Computed values

| compound | symmetry | case | method | remark | result |
|---|---|---|---|---|---|
| aluminum nitride (AlN) | - | substitutional Zr impurity at the Al site paired with a substitutional Zn impurity at the Al site, lowest-energy configuration for each charge state | DD-r2SCAN | not checked against measurements | relaxation volume (charge 0) 12.0 Å³; slope of the formation energy with tensile biaxial strain in the (001) plane (charge 0) -306 meV/%; slope of the formation energy with tensile strain under uniaxial stress along [100] (charge 0, minimum over orientations) -110 meV/%; slope of the formation energy with tensile strain under uniaxial stress along [100] (charge 0, maximum over orientations) -107 meV/% |
| O vacancy with added H near the amorphous ZrO$_{2}$/amorphous Al$_{2}$O$_{3}$ interface | - | distance from interface 1 into the amorphous ZrO$_{2}$: 5.4 Å | DFT-HSE06 | one site in one model; shallow levels aren't counted; the passivant doesn't stay bonded at the defect; includes a wider rearrangement of the stack; its depth differs with its charge | stable charge with the Fermi level at the VBM of amorphous ZrO2 3 e; stable charge with the Fermi level at the CBM of amorphous ZrO2 -1 e |
| rutile SnO2 | P42/mnm | Ca on Sn's site, charge +1, spin 3/2, about Cs symmetry, nucleus: Sn with 6 O at 2.00 to 2.13 Å, 2.13 Å from the atom with the most spin | DFT-HSE06 | the ground state is unsure; the isotropic part lacks core polarization | principal ¹¹⁹Sn hyperfine value (smallest in size) 45.7 MHz; principal ¹¹⁹Sn hyperfine value (middle in size) 47.3 MHz; principal ¹¹⁹Sn hyperfine value (largest in size) 51.4 MHz |
| monoclinic zirconia | - | substitutional Pb impurity at the Zr site, overall spin moment 1 μB when the defect charge is +1, 0 μB when it is 0 | DFT-HSE06 | from an extrapolated curve; such values missed their lab check | relaxation energy (charge +1, from the geometry of charge 0) 1.07 eV; Huang Rhys factor (charge +1, from the geometry of charge 0) 28 |
| monoclinic hafnium oxide | - | substitutional Sr impurity at the Hf site, charge -1, spin 1/2, about C1 symmetry, nucleus: Hf with 7 O at 2.02 to 2.43 Å, 2.02 Å from the atom with the most spin | DFT-HSE06 | this charge is never the stable one; the isotropic part lacks core polarization | isotropic ¹⁷⁷Hf hyperfine coupling a -24.4 MHz; axial ¹⁷⁷Hf hyperfine coupling b (A∥ = a + 2b) -0.90 MHz |
| aqueous-phase scission of the Si-N linkage of the cluster Si(NH$_{2}$)F$_{2}$-N(SiH$_{3}$)$_{2}$ (model for Si3N4) by HO$_{2}$⁻, keeping the anion's O-O bond unbroken | - | extra explicit waters: 3, etchant: 1 M, mechanism: associative | ωB97M-V/C-PCM//B3LYP-D4 | this method missed its lab check; the change with temperature is unreliable; probably overstates the barrier, as another protonated group would leave first; ωB97M-V's Si-N barriers are far below those from measured etch rates | log10 of the Eyring rate per bond in s⁻¹ (80 °C, 1 mol/L of etchant) 4.5 |
| As vacancy near the interface of Al$_{2}$O$_{3}$ on As-terminated GaAs(001) | - | 6.5 Å into the GaAs from interface 1, the upper As-terminated (001) face of GaAs against Al2O3, at a site bonded to 4 Ga | DFT-r2SCAN | one site in one model; not converged with the cell's size; the same calculation in HSE06 missed its lab check | effective correlation energy U (charge 0) -0.08 eV |
| Si dangling bond (backed by two C and one N) with added NH2 near the interface of nitrided SiO2 on 4H-SiC(11-20) | - | 0.7 Å into the 4H-SiC from interface 1 | DFT-r2SCAN | one site in one model; shallow levels aren't counted; a lower structure may be missing; its depth differs with its charge | stable charge across the gap of 4H-SiC 0.00 e |
| (001)Si/Si$_{2}$N$_{2}$O structure | - | Si dangling bond (backed by two N and one O) with added F (charge 0; 3.2 Å into the amorphous Si2N2O from the interface; nearest its centre are F at 0.8 Å, Si at 0.8 Å and O at 1.9 Å) in a stack | PBEsol on HSE06 geometries | atoms' shifts narrowly missed their lab check; one small model of the interface | initial-state Si 2p binding-energy shift caused by the defect (one atom 0.8 Å from the defect's centre) 0.88 eV; initial-state O 1s binding-energy shift caused by the defect (one atom 1.9 Å from the defect's centre) 0.07 eV; initial-state N 1s binding-energy shift caused by the defect (one atom 2.1 Å from the defect's centre, the lower in value of 2 sorts there) 0.12 eV; initial-state N 1s binding-energy shift caused by the defect (one atom 2.1 Å from the defect's centre, the higher in value of 2 sorts there) 0.18 eV; initial-state O 1s binding-energy shift caused by the defect (one atom 2.7 Å from the defect's centre) -0.03 eV; initial-state Si 2p binding-energy shift caused by the defect (one atom 2.7 Å from the defect's centre) 0.06 eV |
| intermediate of the gas-phase ligand exchange Ir(hfac)(CO)2 + AlCl3 → IrCl(CO)2 + Al(hfac)Cl2 | - | singlet, with both the old and the new bonds; hfac: hexafluoroacetylacetonate | PW6B95-D3(BJ)//ωB97X-D3(BJ) | not checked against measurements | enthalpy at 298 K relative to the separated reactants -97.7 kJ/mol |
| polar orthorhombic (Pca21) ZrO2 with Ce on 6.25% of the cation sites | - | clamped to the polar phase's (001) plane at +3% biaxial strain, in its own lowest orientation, one quasi-random Zr30Ce2O64 cell | DFT-PBEsol | not checked against measurements | energy relative to the polar Pca21 film -17.9 meV per formula unit |
| a-GaZnO (Ga:Zn = 5:1) | - | Ga atom (bonded to 5 O at 1.87 to 1.97 Å), defect-free, melt-quenched sample 3 | r2SCAN with semicore states | such values missed their lab check; a learned potential made the glass; the sign means little, as η is near 1 | quadrupole coupling C_Q of ⁷¹Ga 9.6 MHz |
| non-crystalline In–Ga–Zn oxide with [In]:[Ga]:[Zn] = 2:1:1 | - | O atom (neighbours In at 2.07 Å (which has 7 O), In at 2.11 Å (5 O), In at 2.11 Å (5 O); 2.39 Å from the defect) at an O vacancy holding one H (charge -1; as H on metal; the missing O was bonded to 1 In, 2 Ga and 1 Zn; nearest metals Ga at 1.6 Å, Ga at 1.6 Å, Zn at 2.1 Å, In at 2.1 Å and In at 3.7 Å) | r2SCAN ΔSCF | not checked against measurements; a learned potential made the glass; it may ionize in a larger cell; metals trap two of the electrons, and in HSE06 such forms are almost never as stable as charge +1; without the cell's charged background, about 0.2 eV higher per unit of positive charge | core-level O 1s binding-energy shift (relative to its element's mean in the defect-free film) -0.37 eV |
| Ni(tmeda)Cl$_{2}$* + Al(CH$_{3}$)$_{3}$* → Ni(tmeda)Cl* + Al(CH$_{3}$)$_{3}$Cl* on Al-terminated NiAl(100) | - | tmeda: tetramethylethylenediamine | RPBE//rev-vdW-DF2 | the barrier may be far too high, as the path may not begin at the reactant's lowest pose; only an estimate, as no saddle converged | activation barrier from the separately adsorbed reactants 0.53 eV |
| beta-silicon nitride | - | N vacancy paired with a substitutional Hf impurity at the Si site, charge 0, spin 1/2, on the N site with 3 Si at a mean 1.73 Å, about Cs symmetry, nucleus: N with 3 Si at 1.75 to 1.79 Å and 1 Hf at 2.74 Å, 2.74 Å from the atom with the most spin | DFT-HSE06 | - | isotropic ¹⁴N hyperfine coupling a 33.6 MHz; axial ¹⁴N hyperfine coupling b (A∥ = a + 2b) 3.05 MHz; quadrupole coupling eQVzz/h of ¹⁴N -1.88 MHz; field-gradient asymmetry η 0.11; net spin on the atom (in its Voronoi cell) 0.072 electrons; net s spin on the atom (in its PAW sphere) 0.011 electrons |
| reaction 2 Sc(MeCp)3(g) + Al(N(CH3)2)3(g) → Sc2Al(s) + 6 cyclo[C(CH2)CHCHCHCH](g) + 3/2 C2H2(g) + 3 HCN(g) + 9 H2(g) | - | - | CCSD(T) with measured sublimation enthalpies and rev-vdW-DF2's formation energy of the solid | - | reaction enthalpy at 298 K 22.73 eV |
| reaction HfCp2(NH)Cl2* → Hf(HCl)Cp2NCl* on Hf/N-terminated HfN(100) | - | - | r2SCAN+rVV10//rev-vdW-DF2 | this method puts whole depositions too far uphill | reaction energy (each species adsorbed separately) 2.84 eV |
| the reaction Al(C2H5)* → Al* + C2H5* on Al-terminated D023-ZrAl3(110) | - | - | harmonic transition-state theory on rev-vdW-DF2 | this method missed its lab check on barriers | log10 of the forward rate constant in s⁻¹ (200 °C) 4.6; log10 of the forward rate constant in s⁻¹ (300 °C) 6.0; log10 of the forward rate constant in s⁻¹ (400 °C) 7.0; log10 of the backward rate constant in s⁻¹ (300 °C, per site at unit coverages) 6.7 |
| shorted capacitor of tetragonal (P4mm) BaTiO$_{3}$ (001) on SrO-ended SrRuO$_{3}$(001) and under Al(001) | - | slab of 17 cation planes, TiO$_{2}$-terminated, cubic perovskite SrRuO$_{3}$ and fcc Al strained to fit the film, sharp single-domain model, P directed toward the bottom interface after spontaneous reversal of the starting upward P | LDA on r2SCAN+rVV10 geometries | the same calculation in HSE06 missed its lab check; an electrode reconstructed; carriers spilled into the film in r2SCAN+rVV10, so barriers and fields reflect a pinned band edge, not the interface | electron barrier (interface that the polarization points away from) -0.32 eV; electron barrier (interface that the polarization points toward) 0.02 eV; hole barrier (interface that the polarization points away from) 2.10 eV; hole barrier (interface that the polarization points toward) 1.76 eV |
| ordered Hf$_{0.5}$Zr$_{0.5}$O$_{2}$ | Pc | substitutional N impurity at the O site paired with a substitutional Mg impurity at the Hf site, polar orthorhombic phase, Hf and Zr in alternate (001) planes, charge +2, spin 1/2, on the O site with 2 Hf and 1 Zr at a mean 2.11 Å, about C1 symmetry, nucleus: N with 2 O at 1.34 to 1.36 Å, 1 Mg at 2.30 Å and 1 Hf at 2.31 Å, part of the defect and with the most spin | r2SCAN on HSE06 geometries | - | quadrupole coupling eQVzz/h of ¹⁴N 4.71 MHz; net spin on the atom (in its Voronoi cell) 0.580 electrons |
| the gas-phase dissociation AuMe(PF3) → Au(PF3) + CH3 | - | - | CCSD(T)//ωB97X-D3(BJ) | not checked against measurements | bond dissociation energy at 0 K 3.34 eV |
| m-HfO$_{2}$ (001) slab in vacuum (P21/c, 6 cation layers) | - | La,F co-doped 2×1 cell, 1 La on Hf and 1 F on O per 53 Å² cell, bare, dopants in the middle layers | r2SCAN+rVV10 | not checked against measurements | mean change on doping in the bond vectors of cation layer 1 (counted from the surface, mean of both faces) 0.06 Å; mean change on doping in the bond vectors of cation layer 2 (counted from the surface, mean of both faces) 0.10 Å; mean change on doping in the bond vectors of cation layer 3 (counted from the surface, mean of both faces) 0.15 Å |
| gas-phase oxidative addition RhCp + Cl2 → RhCpCl2 | - | - | ωB97X-D3(BJ) | - | Hirshfeld charge on the Rh in the first reactant 0.23 e; Cl-Cl distance (reacting bond in the second reactant) 1.98 Å; Cl-Cl Mayer bond order (reacting bond in the second reactant) 1.10; Hirshfeld charge on the Cl at the reaction site in the second reactant 0 e |
| H–Si(100)(2×1) with one Si–H bond per dimer atom | - | band of the Si-H stretch of SiH bonded to three Si (3 modes per cell) at the reacting site before the step Si-H* + CoCp2 → Si-C5H5* + CoH(C5H5), slab model with a cell area of 1.2 nm² | r2SCAN+rVV10 | - | mean length of the stretching bonds 1.493 Å; Cartesian force constant between the bond's two atoms (along the bond) 16.1 eV/Å² |